Calculated properties

[r²SCAN] NiCo4Zr5(1 0 0) slab (space group C2/m, monoclinic): surface energy = 1.6 J/m²
[r²SCAN+rVV10] Pb3BaO4(21-30) slab (space group P-62c, hexagonal): surface energy = 0.6 J/m²
[r²SCAN] Fe4ScSi2(1 2 0) slab (space group Pnnm, orthorhombic): surface energy = 2.2 J/m²
[r²SCAN] GaAu8K4(1 0 0) slab (space group C2/m, monoclinic): surface energy = 0.5 J/m²
[r²SCAN] Ti5Si3C (space group P63/mcm), (11-21) surface: surface energy = 2.4 J/m²
[r²SCAN+rVV10] Hf3Ge(0 0 1) slab (space group P4_2/n, tetragonal): surface energy = 2.2 J/m²
[r²SCAN] FeCuYBaO5(0 0 1) slab (space group P4mm, tetragonal) (remark: may be polar): surface energy = 1.2 J/m²
[r²SCAN+rVV10] InScSe3(0001) slab (space group R3m, rhombohedral) (remark: may be polar): surface energy = 0.3 J/m²
[r²SCAN+rVV10] Hf4UC5(10-17) slab (space group R-3m, rhombohedral): surface energy = 2.4 J/m²
[r²SCAN] Fe5Si (space group P-3m1), (10-12) surface: surface energy = 2.4 J/m²
[r²SCAN] Be8Sn8SbAs12P3 (space group C2), (111) surface (remark: may be polar): surface energy = 0.9 J/m²
[r²SCAN+rVV10] MgHgO2 (space group R-3m), (01-12) surface: surface energy = 0.7 J/m²
[r²SCAN] RhMgSc4(1 1 0) slab (space group F-43m, cubic): surface energy = 1.3 J/m²
[r²SCAN] Ga3Ni2La(11-20) slab (space group P6/mmm, hexagonal), no spin: surface energy = 1.3 J/m²
[r²SCAN] GaNb3(1 1 0) slab (space group P4_2/n, tetragonal): surface energy = 1.9 J/m²
[r²SCAN] Ga5Bi3O12(1 1 0) slab (space group Ia-3d, cubic): surface energy = 1.3 J/m²
[r²SCAN+rVV10] realgar (As4S4) (space group P2_1/c, monoclinic), (0 1 2) surface: surface energy = 0.2 J/m²
[r²SCAN] LaAsO3(1 1 1) slab (space group P2_1/m, monoclinic): surface energy = 0.5 J/m²
[r²SCAN] Cr2Hf2C3(3 1 -1) slab (space group C2/m, monoclinic), no spin: surface energy = 1.9 J/m²
[r²SCAN] MgCaSrTeO6(1 1 0) slab (space group Pc, monoclinic): surface energy = 1.4 J/m²
[r²SCAN] ordered Mg0.5Cd0.5Po(01-15) slab (space group R3m, rhombohedral) (remark: may be polar): surface energy = 0.3 J/m²
[r²SCAN] Sm2Pd5Cu5 (space group Cmmm), (130) surface: surface energy = 1.5 J/m²
[r²SCAN+rVV10] AuCu2AsTe4(0 0 1) slab (space group I-42m, tetragonal): surface energy = 0.4 J/m²
[r²SCAN] ordered Cu2Cd0.875Zn0.125SiS4(0 1 0) slab (space group Cm, monoclinic): surface energy = 0.6 J/m²
[r²SCAN] GaTi2Ge3(1 1 1) slab (space group Amm2, orthorhombic): surface energy = 1.4 J/m²
[r²SCAN+U] CrSc3O6(11-23) slab (space group R-3, rhombohedral) (remark: may be polar): surface energy = 1.6 J/m²
[r²SCAN] RuAgTe4(1 0 0) slab (space group P2/m, monoclinic): surface energy = 0.4 J/m²
[r²SCAN] Fe3Mn2Ge(1 1 6) slab (space group I4_1/amd, tetragonal): surface energy = 1.8 J/m²
[r²SCAN+rVV10] GaTlTe2(3 2 1) slab (space group I4/mcm, tetragonal): surface energy = 0.4 J/m²
[r²SCAN] Zr3N4(1 0 1) slab (space group C2/m, monoclinic): surface energy = 1.3 J/m²
[r²SCAN+U] O3-NaCrO2 (space group R-3m), (0001) surface: surface energy = 1.4 J/m²
[r²SCAN] FePrGe3(1 1 1) slab (space group I4mm, tetragonal): surface energy = 1.1 J/m²